PBEsol gives ScCo3C (space group Pm-3m) a Poisson's ratio νH in the Hill approximation of 0.300, a speed of sound (longitudinal, polycrystalline) of 7.218 km s⁻¹, a transverse wave speed cT in a polycrystalline solid of 3.861 km s⁻¹ and a θD from elastic constants of 583.7 K. PBEsol predicts that orthorhombic Mo-Ag compound Mo₃Ag (space group Immm) has a Poisson's ratio νH in the Hill approximation of 0.353, a speed of sound (longitudinal, polycrystalline) of 5.627 km s⁻¹, a transverse wave speed cT in a polycrystalline solid of 2.685 km s⁻¹ and a θD from elastic constants of 359.4 K. PBEsol gives cubic sodium tetrathiotantalate (space group P4̄3m) a Poisson's ratio νH in the Hill approximation of 0.308, a speed of sound (longitudinal, polycrystalline) of 2.718 km s⁻¹, a transverse wave speed cT in a polycrystalline solid of 1.431 km s⁻¹ and a θD from elastic constants of 138.6 K. PBEsol gives A15 Zr₃Au (space group Pm3̄n) a Poisson's ratio νH in the Hill approximation of 0.300, a speed of sound (longitudinal, polycrystalline) of 4.652 km s⁻¹, a transverse wave speed cT in a polycrystalline solid of 2.486 km s⁻¹ and a θD from elastic constants of 303.5 K. PBEsol predicts that cubic V-Ir compound VIr₇ (space group Fm3̄m) has a Poisson's ratio νH in the Hill approximation of 0.235, a speed of sound (longitudinal, polycrystalline) of 5.742 km s⁻¹, a transverse wave speed cT in a polycrystalline solid of 3.379 km s⁻¹ and a θD from elastic constants of 464.2 K. PBEsol predicts that rocksalt caesium bromide (space group Fm3̄m) has a Poisson's ratio νH in the Hill approximation of 0.304, a speed of sound (longitudinal, polycrystalline) of 2.302 km s⁻¹, a transverse wave speed cT in a polycrystalline solid of 1.220 km s⁻¹ and a θD from elastic constants of 113.0 K. Experimentally, CsBr (CsCl type, Pm-3m) has a longitudinal speed of sound of 2.478 km/s (single crystal, 298 K, Hill average of single-crystal constants, ultrasonic pulse) and a transverse speed of sound of 1.413 km/s (single crystal, 286 K, Hill average of single-crystal constants, ultrasonic pulse). Experimentally, CsBr (Pm-3m) has a Debye temperature of 148 K. Experimentally, CsBr (cubic, Pm-3m) has a Poisson's ratio of 0.26 (293 K, polycrystalline average calculated from single-crystal elastic data). r²SCAN gives zinc-blende MgSe (space group F-43m) a Poisson's ratio νH in the Hill approximation of 0.340, a speed of sound (longitudinal, polycrystalline) of 4.770 km s⁻¹, a transverse wave speed cT in a polycrystalline solid of 2.347 km s⁻¹ and a θD from elastic constants of 264.2 K. PBEsol predicts that cubic Sc-Co-Pd-In compound ScCoPdIn (space group F4̄3m) has a Poisson's ratio νH in the Hill approximation of 0.332, a speed of sound (longitudinal, polycrystalline) of 4.864 km s⁻¹, a transverse wave speed cT in a polycrystalline solid of 2.440 km s⁻¹ and a θD from elastic constants of 324.4 K. r²SCAN gives cubic titanium ruthenium telluride (TiRuTe) (space group F4̄3m) a Poisson's ratio νH in the Hill approximation of 0.333, a speed of sound (longitudinal, polycrystalline) of 5.434 km s⁻¹, a transverse wave speed cT in a polycrystalline solid of 2.718 km s⁻¹ and a θD from elastic constants of 340.4 K. PBEsol predicts that cubic beryllium magnesium sulfide (BeMg₃S₄) (space group P4̄3m) has a Poisson's ratio νH in the Hill approximation of 0.336, a speed of sound (longitudinal, polycrystalline) of 6.760 km s⁻¹, a transverse wave speed cT in a polycrystalline solid of 3.358 km s⁻¹ and a θD from elastic constants of 412.0 K. PBEsol predicts that cubic Ta-Ir compound Ta₃Ir (space group Pm3̄n) has a Poisson's ratio νH in the Hill approximation of 0.285, a speed of sound (longitudinal, polycrystalline) of 4.906 km s⁻¹, a transverse wave speed cT in a polycrystalline solid of 2.690 km s⁻¹ and a θD from elastic constants of 349.4 K. HSE06 predicts that La3InS (space group Pm-3m) has a Poisson's ratio νH in the Hill approximation of 0.268, a speed of sound (longitudinal, polycrystalline) of 4.140 km s⁻¹, a transverse wave speed cT in a polycrystalline solid of 2.331 km s⁻¹ and a θD from elastic constants of 240.1 K.